Compound & Symmetry & Method & Lowest zone-center optical phonon frequency (negative if imaginary) [1/cm] \\
\hline
PdCuSi₂ & P4/mmm, #123 & MACE-MPA-0 (machine-learned potential) & -66.41 \\